Computed values

Calculations on interstitial Pd in InAlP2 (space group P-4m2) with DD-RSH-CAM yield a Pd–P nearest-neighbour bond length for charge +1 of 2.35 angstrom and a Pd–P nearest-neighbour bond length for charge 0 of 2.55 angstrom.